First-principles data

At the hybrid DFT (HSE06) level, Se on Si's site next to interstitial Ni in diamond cubic Si (space group Fd-3m) (charge +1, spin 1/2, about Cs symmetry, nucleus: Se with 1 Ni at 2.43 Å and 4 Si at 2.46 to 2.68 Å, part of the defect, 2.49 Å from the atom with the most spin) (remark: probably depends on the cell's size; the isotropic part lacks core polarization; in a test radical the isotropic part was over 25% off the all-electron value) shows a smallest-magnitude principal value of the ⁷⁷Se hyperfine tensor of 1847 MHz, a principal Se-77 HFCC of intermediate magnitude of 1863 MHz and a principal ⁷⁷Se hyperfine coupling constant (largest in magnitude) of 1871 MHz.